1. K2NaSbO4 (space group I-4): MACE-MPA-0+D3(BJ) (machine-learned potential) (remark: without LO-TO splitting) ω_max(Γ) 715 cm^-1
2. IrCu7 (space group P4/mmm), neutral vacancy on the Ir sublattice (V_Ir), supercell size: 32 atoms: r²SCAN DOS near EF (about ±0.4 eV) 0.472 states/eV per atom
3. FeCo2Ni2 (space group I4mm): EAM (force field) (remark: without LO-TO splitting) ω_max(Γ) 295 cm^-1
4. ordered Mg0.375Zn0.625O (space group R3m), neutral vacancy on the Zn sublattice (V_Zn) (site 4 of 5), 48-site supercell, all Δμ = 0 relative to the elemental phases: WC (remark: doubtful: it includes the strain energy of another functional's geometry) E_form 6.05 eV
5. Cd4MgZnS6 (space group P1): HSE atomic volume 24.0 Å^3/atom
6. Ga5AlAs2Sb4 (space group Pm), neutral vacancy on the Ga sublattice (V_Ga) (site 1 of 5), 24-site supercell, all Δμ = 0 relative to the elemental phases: r²SCAN (remark: doubtful) E_form 2.39 eV
7. Cs16SeCl11Br4 (space group C2/m): r²SCAN+D3(BJ)-ATM maximum site-projected spin moment 0.873 μB
8. wollastonite-type calcium metagermanate, Sr substituting for Ca (Sr_Ca) (site 3 of 3), site fraction 1/6: GAM (remark: doubtful: it includes the strain energy of another functional's geometry) substitution energy E_sub 0.17 eV
9. (10-10) Y3IrNi2Al3 surface (space group P-62m), 12.1 Å thick film: HSE calculated energy band gap 0.00 eV
10. (10-10) Sc3RuCo2Sn3 surface (space group P-62m), 12.8 Å thick film: r²SCAN work function φ 4.05 eV
11. MgRhNiIn (space group F-43m), neutral In on the Ni site (In_Ni), 32-site supercell, all Δμ = 0 relative to the elemental phases: MACE-MPA-0 (machine-learned potential) E_form 1.11 eV
12. In7PAsSb5 (space group P1), neutral As on the Sb site (As_Sb) (site 3 of 5), 28-site supercell, all Δμ = 0 relative to the elemental phases: r²SCAN E_form -0.23 eV
13. Hf3ZrC2N2 (space group C2/m): r²SCAN smallest interatomic separation 2.261 Å
14. (110) ordered Sr0.75Ca0.25S surface (space group P4/mmm), 5.9 Å thick film: AM05 calculated energy band gap 2.74 eV
15. CoCuIn2 (space group P4/mmm), neutral In-on-Cu antisite, 32-atom cell, from the pure elements: r²SCAN+rVV10 (remark: doubtful: it includes the strain energy of another functional's geometry) E_form 1.22 eV
16. Y6Ge2BiTe3 (space group C2/m), neutral Bi on the Ge site (Bi_Ge), supercell size: 36 atoms: GGA-PBEsol (remark: doubtful: it relaxed to a cell whose proportions differ from the given one's by over 8%) DOS near EF (about ±0.4 eV) 0.271 states/eV per atom